Calculated properties

With RPBE//rev-vdW-DF2, we obtain for the reaction HN(CH3)2* → N(CH3)2* + H* on Si-terminated ZrSi2(021) (axes c < a < b) an activation energy (E_a) relative to the adsorbed reactant state of 0.84 eV and a transition-state energy referenced to the vapour-phase reactant of 0.66 eV.
With PBEsol, we obtain for the band of the symmetric N-H stretch of NH2 bonded to Al and Hf (one mode per cell) at the reacting site after the step N-H* + HfCl4 → N-HfCl3* + HCl on AlN(10-10), with one NH2 on each top Al and one H on each top N (0.9 nm² cell) (remark: not checked against measurements; the product may have lower forms; rough, from few k-points) an IR band intensity per simulation cell (sum over both field directions parallel to the surface) of 3.6 km/mol.
With HSE06, we obtain for an As-for-N substitution (As_N) in beta-Si3N4 (charge +1, spin 1/2, on the N site with 3 Si at a mean 1.73 Å, about C3h symmetry, nucleus: Si with 4 N at 1.72 to 1.74 Å, 3.98 Å from the atom with the most spin, mean of 6 alike) (remark: this charge is never the stable one; the isotropic part lacks core polarization) a ²⁹Si principal hyperfine coupling constant (smallest in magnitude) of -0.46 MHz, a ²⁹Si principal hyperfine coupling constant (intermediate in magnitude) of -0.61 MHz and a ²⁹Si principal hyperfine coupling constant of largest magnitude of -1.15 MHz.
With r²SCAN+rVV10, we obtain for one H atom on free-standing pristine hexagonal bilayer SiO2 (where it lands) a distance from the centre plane of the sheet of 3.58 Å, a partial charge on H (Bader) of 0.01 e, a magnetic moment in the PAW sphere of H of 0.38 μB, a nearest-neighbour H(guest)–O(sheet) separation of 2.92 Å, a nearest-neighbour H(guest)–Si(sheet) separation of 3.56 Å and a maximum atomic displacement in the sheet of 0.03 Å.
With rev-vdW-DF2, we obtain for Sc substitutional at the Mo site of freestanding single-layer 2H-MoSe2 (remark: not checked against measurements) a neutral defect formation energy referenced to hcp Sc and bcc Mo of 0.05 eV.
Calculations on an In atom (bonded to 5 O; 3.42 Å from the defect) at an O vacancy (charge +2; the missing O was bonded to 3 In; nearest metals In at 1.7 Å, In at 2.3 Å, In at 2.4 Å, In at 3.1 Å and In at 3.3 Å) in amorphous In-Ga-Zn oxide (In:Ga:Zn = 10:1:1) with r²SCAN (remark: not checked against measurements; a learned potential made the glass; includes a lasting rearrangement of the glass; without the cell's charged background, about 0.2 eV higher per unit of positive charge; with the core hole its sign may differ) yield an initial-state In 1s core-level binding energy shift relative to the In average in the defect-free film of 0.13 eV and an initial-state chemical shift of the In 1s XPS binding energy from the same atom's defect-free value of -0.09 eV.
Calculations on the reaction P (second layer) + Ge (top layer) → P (top layer) + Ge (second layer) (direct exchange between the top two layers; the two bonded atoms swap places directly, with no adatom or vacancy to help) on clean 2×1 Si(001) with all top-layer sites occupied by germanium (periodic surface cell, 2.36 nm²) with transition-state theory on r²SCAN+rVV10 (remark: not checked against measurements) yield a log10 of the rate constant in s⁻¹ at 400 °C of -1.1, a log10 of the rate constant in s⁻¹ at 600 °C of 2.2, a log10 of the rate constant in s⁻¹ at 800 °C of 4.3 and a log10 of the rate constant in s⁻¹ at 1000 °C of 5.7.
Calculations on a freestanding (112) thin film (t = 0.45 nm) of TaAs (#109) (Ta-terminated upper face, dissimilar lower face, 4 atomic layers, I ∥ [1-10] at 300 K) with r²SCAN (remark: not checked against measurements) yield a ballistic Landauer conductance per unit width at μ − E_F = -0.2 eV of 2.30 G₀/nm, a ballistic Landauer conductance per unit width at μ − E_F = -0.1 eV of 0.617 G₀/nm, a ballistic Landauer conductance per unit width at μ − E_F = +0.1 eV of 0.440 G₀/nm and a ballistic Landauer conductance per unit width at μ − E_F = +0.2 eV of 1.64 G₀/nm.
With rev-vdW-DF2//r²SCAN+rVV10, we obtain for the reaction O-H* + SiMe3(OMe) → O-SiMe3* + MeOH (SiMe3(OMe) = methoxytrimethylsilane) on amorphous Al2O3 with 7.2 OH per nm² (1.11 nm² cell) (remark: not checked against measurements; one patch of a glass that a learned potential made; the slab has a lower form) a ΔE_rxn (separated reactants → adsorbed products) of -0.44 eV, a ΔE, separated reactants → separated products of 0.26 eV, a ΔE_r for non-interacting reactants going to non-interacting products, with the surface annealed of 0.17 eV and a ΔE_des (gaseous product) of 0.70 eV.
With PBEsol, we obtain for Mo (Im-3m) (in shear on (001) along [100], other stresses relaxed) (remark: not checked against measurements) an engineering shear strain γ at the ideal shear strength of 24.5 %.
Calculations on cyclo[C(CH2CH2)CHCHCHCH]* → cyclo[C(CHCH2)CHCHCHCH]* + H* on Ru(10-11) with harmonic transition-state theory on RPBE//rev-vdW-DF2 yield a log10 k_fwd (s⁻¹) at 200 °C of 11.3, a log10 k_fwd (s⁻¹) at 300 °C of 11.6, a log10 k_fwd (s⁻¹) at 400 °C of 11.9 and a log₁₀(k_−1/s⁻¹), reverse step, per site with θ = 1 for each reacting adsorbate, T = 300 °C of 4.7.
Calculations on methoxo(methyl)bis(methylcyclopentadienyl)hafnium adsorbed on a full inhibitor layer of butanethiol (bound by BuSH + OH* → C4H9S* + H2O; 3.3 per nm²), less one molecule per cell, on OH-terminated amorphous HfO2 (6.7 OH nm⁻²) (simulation cell cross-section 1.19 nm²) with rev-vdW-DF2//r²SCAN+rVV10 (remark: not checked against measurements; one patch of a glass that a learned potential made) yield an adsorption energy for molecular (undissociated) adsorption, negative if favourable of -0.83 eV.
Calculations on a slab model of the monoclinic ZrO2 (010) surface (P21/c, free-standing, 6 cation layers) (+3% in-plane biaxial strain, unpassivated) with HSE06 on r²SCAN+rVV10 geometries (remark: not checked against measurements; the k-mesh can miss a band edge) yield an ionisation energy I (mean of top and bottom faces) of 8.57 eV, a depth of the conduction band minimum below the vacuum level, averaged over both faces of 3.54 eV and a computed energy gap (counting any surface states) of 5.03 eV.
With r²SCAN+rVV10, we obtain for the reaction Cl* + H* → HCl(g) (recombinative desorption) with one atom from each of two neighbouring top atoms that aren't dimerised (SiH-Cl and SiH-H) on H-terminated Ge(001)-(2×1) with one monolayer of Si on top, bare only at the reaction site (periodic surface cell, 2.56 nm²) (remark: not checked against measurements) an E_rxn to fully separated products of 1.03 eV, a reaction energy with products still adsorbed of 0.89 eV and a desorption energy of the volatile product of 0.14 eV.
With ωB97M-V/SMD//B3LYP-D4, we obtain for the fourth transition state in the aqueous cleavage of the Si-O bond of SiF3-OAs(OH)2 (a cluster model of arsenic-doped oxide) by water (3 further explicit waters, in pure water, associative path; at this point: Si-O breaks) a Wiberg bond index of the Si–O bond to the leaving group of 0.15, an IAO charge on the central Si atom of 2.07 e and an IAO partial charge of the leaving oxygen atom of -0.82 e.
With r²SCAN + T-matrix and Boltzmann transport, we obtain for interstitial Mo (Mo_i) in Si (neutral point defects, number density 1·10²⁰ cm⁻³) (remark: this method missed its lab check) a defect contribution to the mean phonon scattering rate at 1 THz of 0.35 ns⁻¹, a defect contribution to the mean phonon scattering rate at 1.5 THz of 2.1 ns⁻¹, a defect contribution to the mean phonon scattering rate at 2 THz of 7.8 ns⁻¹, a defect contribution to the mean phonon scattering rate at 3 THz of 61 ns⁻¹, a defect contribution to the mean phonon scattering rate at 4 THz of 160 ns⁻¹ and a defect contribution to the mean phonon scattering rate at 6 THz of 190 ns⁻¹.
Calculations on the aqueous reaction HF + GeH2(OH)(SiH3) → H2O + GeH2F(SiH3) (undissociated molecules at 1 mol/L in pure water, no explicit solvent) with DLPNO-CCSD(T)/CBS//B3LYP-D4 plus ωB97M-V/SMD solvation (remark: checked against only a few measurements; the continuum hydrates HF too weakly) yield a Gibbs free energy of reaction at 25 °C of -27.0 kJ mol⁻¹.
With PBEsol, we obtain for Ba-doped tetragonal (P42/nmc) ZrO2 with Ba on 3.12% of cation sites and compensating vacancies on 1.56% of O sites (epitaxially strained to the (001) plane of the polar phase at +1% biaxial strain, in its own lowest-energy orientation, single Zr31BaO63 SQS) (remark: not checked against measurements; the tetragonal cell is distorted, and is tetragonal only on average) an average ion-clamped dielectric constant ε_∞ of 5.40.
With r²SCAN-D4//ωB97X-D3(BJ), we obtain for MoO2F2 + SiH3 → MoO2F + SiH3F (abstraction, gas phase) (remark: the same calculation in ωB97M-V missed its lab check on transition metals' reaction enthalpies) an enthalpy of reaction at 298 K of -45.3 kJ mol⁻¹.
Calculations on the gas-phase reaction WF6 + Si(OH)(OSiH3)3 → W(OSi(OSiH3)3)F5 + HF (second reactant: a molecular model of a lone silanol; surface modeled: silica) with ωB97X-D3(BJ) yield a distance between the newly bonded W and O atoms in the first product of 1.82 Å, a Mayer bond order (MBO) of the newly formed W–O bond in the first product of 1.27, a net atomic charge of W in the first product by Hirshfeld partitioning of 0.97 e, a H-F distance (new bond, second product) of 0.93 Å and a Mayer bond order (MBO) of the newly formed H–F bond in the second product of 0.97.
With LAK on r²SCAN geometries, we obtain for an O atom (bonded to 2 In and 1 Ga; 2.58 Å from the defect) at an O vacancy holding one H (charge -1; as H on metal; the missing O was bonded to 3 In; nearest metals In at 1.5 Å, In at 2.2 Å, Ga at 2.5 Å, In at 2.7 Å and In at 3.5 Å) in amorphous multicomponent oxide with In, Ga and Zn cations in a mole ratio of 3:1:2 (remark: such values missed their lab check; a learned potential made the glass; it may ionize in a larger cell; metals trap two of the electrons, and in HSE06 such forms are almost never as stable as charge +1; includes a lasting rearrangement of the glass) a ¹⁷O NMR quadrupolar coupling parameter C_Q of 5.83 MHz.
Calculations on the gas-phase reaction Hf(OMe)3(OEt) → Hf(OMe)2(OEt) + OMe with ωB97M-V//PBE0-D3(BJ) (remark: not checked against measurements) yield a reaction enthalpy for bond cleavage at 298 K of 483.0 kJ mol⁻¹, a free energy change ΔG for the reaction at 298 K, 1 bar of 428 kJ mol⁻¹, a free energy change ΔG for the reaction at 500 K, 1 bar of 387 kJ mol⁻¹ and a free energy change ΔG for the reaction at 700 K, 1 bar of 346 kJ mol⁻¹.
With r²SCAN on r²SCAN+rVV10 geometries, we obtain for an N atom (bonded to 2 C, and to Si and Ti of the surface) of intact adsorbed pyridine on clean (001)-oriented C54 TiSi2 surface (θ = 0.64 nm⁻²) (remark: the thin slab distorts; the surface is metastable, as it has a lower form) an atoms-in-molecules (AIM) charge on N in the ground state of -1.50 e, a final-state Bader charge of N, including the core-hole charge of -1.34 e and a Bader electrons gained by the adsorbate upon core-hole creation (overestimates the charge transfer) of 0.66.
With RPBE + transition-state theory with r²SCAN vibrations, we obtain for a Co self-interstitial (Co_i) in CoSi2 (#225) (remark: the same calculation in r2SCAN missed its lab check on diffusion in compounds; the vibrations may not be converged with the k-points) a log10 of the defect diffusion coefficient in cm²/s at 300 °C of -21.9.